Computed values

Sn₇Si₄C₃ (#160) / r²SCAN / density of states within about 0.4 eV of the Fermi level: 0.278 states/eV per atom